Calculated properties

orthorhombic Ca5MgGa2 in Fmmm, neutral gallium vacancy (V_Ga), 32-atom cell
functional: HSE
N(E) within ~0.4 eV of EF: 0.683 states/eV per atom

GeSi3 in Pmmn, (001) surface, 21.9 Å film, hydrogen-capped
functional: HSE
valence band maximum below the vacuum level: 5.03 eV

orthorhombic Ta2WMo2(010) in Fmm2, 4.6 Å film
functional: MS0
remark: doubtful: it includes the strain energy of another functional's geometry
E_surf: 2.94 J/m2

AuCu2 in P63/mmc
functional: PBEsol+D3(BJ)+SOC
N(E) within ~0.4 eV of EF: 0.329 states/eV per atom

Sc4SiSe3 in I4/mmm, neutral Si vacancy, 32-atom cell, from the pure elements
functional: MS-PBEl
remark: doubtful: it includes the strain energy of another functional's geometry
defect formation enthalpy ΔHf: 2.31 eV

monoclinic BaAgAsTe3(110) in P21/m, 3.9 Å film
functional: r²SCAN
calculated direct band gap: 1.396 eV

Ag3Cu, slab model of the (110) surface, about 8 Å thick ({100} on the underlying cubic axes)
functional: HSE12s
remark: doubtful
N(E) within ~0.2 eV of EF: 0.300 states/eV per atom

Mg4Pd2GaAl in P-6m2, (11-20) surface, 10.9 Å film
functional: HSE
N(E) within ~0.2 eV of EF: 0.419 states/eV per atom

AlB2-type ZrB2, tungsten substitutional on zirconium (W_Zr), 1 in 8
functional: rev-vdW-DF2
remark: doubtful: it includes the strain energy of another functional's geometry
ΔE_sub: 2.72 eV

rhombohedral LiBaSr3Bi3O12 in R-3m
functional: HSE
remark: doubtful
mh* (harmonic average over directions): 1.309 mₑ

tetragonal Pd3Te in I-4
functional: MACE-MPA-0 (machine-learned potential)
minimum optical phonon frequency ω_min at the Γ point (imaginary modes negative): 28.02 cm^-1

FeIr4Co3 in C2/m, Ni substituting for Ir, 1 in 16
functional: r²SCAN
remark: doubtful: the cells may be in different spin or electronic states, so their differences needn't come from the stated change
ΔE_sub: -0.47 eV

tetragonal V5S4 in I4/m, tin substitutional on vanadium (Sn_V) (7-fold site), 1 in 15
functional: r²SCAN
unit-cell parameter a: 9.008 Å
lattice constant c: 3.246 Å
average distance from the dopant site to its 7 nearest neighbors: 2.657 Å
change in average atomic volume: 4.250 %

MgCd5Se2Te4 in P3m1, As substituting for Te (site 3 of 4), 1 in 12
functional: r²SCAN
ΔE_sub: 1.87 eV

tetragonal RhNi in I41/amd, neutral rhodium vacancy (V_Rh), 36-atom cell, Rh-rich
functional: MACE-MPA-0 (machine-learned potential)
defect formation enthalpy ΔHf: 1.70 eV

tetragonal IrNi2(001) in I4/mmm, 10.3 Å film
functional: HSE12
vacuum work function: 4.68 eV